With r2SCAN+rVV10, we obtain for AgReO2F4 (P-421m) a calculated least direct gap of 2.06 eV and a calculated band gap with spin-orbit coupling of 1.80 eV. Calculations on CuSO4 (copper sulfate) (P-1, no. 2) with DFT-r2SCAN yield a calculated least direct gap of 1.55 eV. With DFT-HSE06, we obtain for Ba2Ta2O7 (C2/m) a calculated least direct gap of 5.73 eV, a calculated band gap with spin-orbit coupling of 5.69 eV and a calculated least direct gap with spin-orbit coupling of 5.72 eV. Calculations on Ag2SrSiSe3S (P1, no. 1) with DFT-HSE06 yield a calculated least direct gap of 1.53 eV and a calculated band gap with spin-orbit coupling of 1.14 eV. Calculations on Co3K2S4 (Fmmm, no. 69) with DFT-r2SCAN yield a calculated least direct gap of 1.45 eV. Calculations on VTaO4 (Cmmm, no. 65) with DFT-HSE06 yield a calculated least direct gap of 2.91 eV and a calculated band gap with spin-orbit coupling of 2.20 eV. With DFT-HSE06, we obtain for PbAg2GeS4 (Ama2, no. 40) a calculated least direct gap of 2.33 eV, a calculated band gap with spin-orbit coupling of 1.85 eV and a calculated least direct gap with spin-orbit coupling of 1.92 eV. When it is measured, the band gap is 1.68 eV (orthorhombic). Calculations on C13H11NO5 (P-1) with DFT-HSE06 yield a calculated least direct gap of 3.06 eV and a calculated band gap with spin-orbit coupling of 3.03 eV. With r2SCAN+rVV10, we obtain for Tl3SmHo2S6 (C2/m) (remark: 4f levels left out) a calculated least direct gap of 2.16 eV, a calculated band gap with spin-orbit coupling of 1.65 eV and a calculated least direct gap with spin-orbit coupling of 1.97 eV. Calculations on TcNaF5 (C2/c, no. 15) with DFT-HSE06 yield a calculated least direct gap of 3.51 eV. With DFT-HSE06, we obtain for NaMgP (P4/nmm) a calculated least direct gap of 2.57 eV and a calculated band gap with spin-orbit coupling of 2.55 eV. Calculations on C8H14CdCl2N6O2 (P-1, no. 2) with DFT-HSE06 yield a calculated least direct gap of 5.39 eV and a calculated band gap with spin-orbit coupling of 5.36 eV. Calculations on IrYbBa2O6 (Fm-3m, no. 225) with DFT-HSE06 yield a calculated least direct gap of 1.21 eV. With r2SCAN+rVV10, we obtain for C8H5ClO3 (P2_1/c, no. 14) a calculated least direct gap of 2.44 eV. With DFT-HSE06, we obtain for Ba2CaCoV2F14 (C2/c) a calculated least direct gap of 3.65 eV. Calculations on TiPbLi2Cl8 (P-1, no. 2) with r2SCAN+rVV10 yield a calculated least direct gap of 1.73 eV and a calculated band gap with spin-orbit coupling of 1.67 eV. Calculations on CuAg2CaF6 (P2_1/c, no. 14) with DFT-HSE06 yield a calculated least direct gap of 4.09 eV. Calculations on TiMnKS3 (P-1, no. 2) with DFT-HSE06 yield a calculated least direct gap of 1.80 eV. Calculations on Pb2SbI (R-3m, no. 166) with DFT-HSE06 yield a calculated least direct gap of 0.24 eV and a calculated band gap with spin-orbit coupling of 0.00 eV. With DFT-HSE06, we obtain for CoCrP2O8 (P2_1/m, no. 11) a calculated least direct gap of 2.38 eV. With r2SCAN+rVV10, we obtain for RbKCdI4 (P21/m) a calculated least direct gap of 3.29 eV and a calculated band gap with spin-orbit coupling of 3.08 eV. With DFT-HSE06, we obtain for HoTb2Rb3Te6 (C2/m, no. 12) (remark: 4f levels left out) a calculated least direct gap of 2.60 eV. With DFT-HSE06, we obtain for C9H10N2OS (P2_1, no. 4) a calculated least direct gap of 3.60 eV and a calculated band gap with spin-orbit coupling of 3.60 eV. Calculations on AuCdRbS2 (Pcca, no. 54) with DFT-HSE06 yield a calculated least direct gap of 3.37 eV, a calculated band gap with spin-orbit coupling of 2.90 eV and a calculated least direct gap with spin-orbit coupling of 3.24 eV. When AuCdRbS2 (orthorhombic) is measured, the band gap is 2.81 eV. With DFT-HSE06, we obtain for CaFeSn(PO4)3 (R3c) a calculated least direct gap of 4.07 eV and a calculated band gap with spin-orbit coupling of 4.07 eV. With DFT-HSE06, we obtain for VPO4 (vanadium(III) phosphate) (P6_3mc, no. 186) a calculated least direct gap of 3.69 eV. With r2SCAN+U, we obtain for Li2Mn2S3O12 (C2/c, no. 15) a calculated least direct gap of 5.27 eV. With DFT-HSE06, we obtain for LaCm3O4Br4 (Amm2, no. 38) a calculated least direct gap of 5.38 eV and a calculated band gap with spin-orbit coupling of 5.00 eV. Calculations on C10H14Cl2N2O2Pd (P-1, no. 2) with DFT-HSE06 yield a calculated least direct gap of 4.04 eV and a calculated band gap with spin-orbit coupling of 3.96 eV. Calculations on C4O2SCl4 (C2/c) with DFT-HSE06 yield a calculated least direct gap of 3.11 eV and a calculated band gap with spin-orbit coupling of 3.04 eV. With DFT-HSE06, we obtain for C9H12N4O (P-1, no. 2) a calculated least direct gap of 4.76 eV and a calculated band gap with spin-orbit coupling of 4.73 eV. With DFT-HSE06, we obtain for Mo2WTe4Se2 (P-6m2, no. 187) a calculated least direct gap of 0.90 eV, a calculated band gap with spin-orbit coupling of 0.69 eV and a calculated least direct gap with spin-orbit coupling of 0.69 eV.